Simulation summary

[DFT (r2SCAN)] Sc₄Bi₃Se (scandium bismuth selenide) [#65]: shear modulus μ = 41 GPa, tensile modulus = 101 GPa
[hybrid DFT (HSE06)] In₂GaAs₃ (indium gallium arsenide) [#119]: computed bandgap = 0.59 eV
[r2SCAN+rVV10] BiAsTeSe2 [R3m], (01-18) surface: E_surf = 0.36 J/m^2
[r2SCAN+rVV10] Sc3As2Se [P-3m1]: ΔH_f = -1.74 eV per atom
[r2SCAN+rVV10] TbSO₃Cl [#62]: bulk modulus K = 48 GPa
[DFT (r2SCAN)] HoMnAl [Imma]: ΔH_f = -0.40 eV per atom
[DFT (r2SCAN)] Mn₅Co₆Ge (manganese cobalt germanide) [#164]: bulk modulus K = 208 GPa
[hybrid DFT (HSE06)] CdCaSi₂As₄ [#82]: computed bandgap = 0.85 eV
[DFT (r2SCAN)] Hf2CoCuSn2 [P3m1]: net magnetic moment μ = 0.00 μ_B/atom
[DFT (r2SCAN)] HfAl₄C₄ (hafnium aluminum carbide) [#164], Sᵢ center: binding energy of a single interstitial S atom = -2.96 eV, lattice volume expansion due to a single sulfur interstitial = 20.8 Å3, total magnetic moment of the cell with one extra S atom relative to the pristine cell = 0.00 μB
[r2SCAN+rVV10] Al₂Hf₅N₃ (aluminum hafnium nitride) [#166], (101̄1) slab: E_surf = 2.27 J/m^2
[DFT (r2SCAN)] TiTaNi₆ intermetallic [#187]: shear modulus μ = 97 GPa, tensile modulus = 256 GPa
[DFT (PBEsol)] LiMgPtAl intermetallic [#216]: shear modulus μ = 51 GPa, tensile modulus = 131 GPa
[hybrid DFT (HSE06)] RuCd₇Ag₁₆Si₈O₃₂ [#1]: computed bandgap = 1.07 eV
[DFT (r2SCAN)] CuNi₃O₆ (copper nickel oxide) [#2]: theoretical density = 5.47 g/cc, ΔE vs. competing phases = 27 meV per atom, cohesive energy = 4.44 eV per atom, DOS at E_F = 0.16 per eV per atom
[HSE06+D3] HgCd₄S₅ (mercury cadmium sulfide) [#160]: computed bandgap = 1.58 eV
[r2SCAN+rVV10] Ca₄Nb₆O₁₉ (calcium niobium oxide) [#197], (211) slab (remark: from the mean of two faces 0.3 eV apart; the crystal distorts in a learned potential): semilocal EA = 4.50 eV, semilocal IP = 7.06 eV
[DFT (r2SCAN)] FeCo4Ni7 [P4/mmm], neutral Ni vacancy: change in total cell magnetization due to one vacancy = -0.77 μB
[DFT (r2SCAN)] Ca₃Ga₂N₄ (calcium gallium nitride) [#15]: bulk modulus K = 117 GPa
[r2SCAN+U+rVV10] Cu₅FeO₈ (copper iron oxide) [#216]: largest atomic magnetic moment = 3.71 μB, spontaneous magnetization = 0.25 T, E(lowest non-FM order) − E(FM) = -89 meV per magnetic atom
[r2SCAN+rVV10] hardystonite (ZnCa₂Si₂O₇): electron effective mass m* = 0.49 m₀
[DFT (r2SCAN)] Mn₂V₃O₈ (manganese vanadium oxide) [#186]: net magnetic moment μ = 0.00 μ_B/atom
[DFT (r2SCAN)] Li₂₄PtNb₇O₃₂ (lithium platinum niobium oxide) [#160]: average volume per atom = 9.2 Å^3/atom
[DFT (r2SCAN)] HfTa₄Mo₅ intermetallic [#123]: ΔH_f = -0.14 eV per atom